First-principles data

With HSE06 on r2SCAN geometries, we obtain for the 108 O atoms in amorphous In2O3 (defect-free, quenched sample 3) (remark: such values missed their lab check; a learned potential made the glass) a ¹⁷O C_Q magnitude averaged over all sites of 3.28 MHz, a mean oxygen-17 quadrupolar coupling magnitude C_Q for the 40 atoms with 3 metal nearest neighbours of 4.59 MHz and a mean oxygen-17 quadrupolar coupling magnitude C_Q for the 67 atoms with 4 metal nearest neighbours of 2.50 MHz.
Calculations on an In atom (bonded to 5 O at 2.05 to 2.31 Å) in a-InGaZnO4 (low density, 4.75 g/cc) (no defects, quench #5) with LAK on r2SCAN geometries (remark: such values missed their lab check, which had only other elements; a learned potential made the glass) yield an indium-115 quadrupolar coupling C_Q of -261 MHz.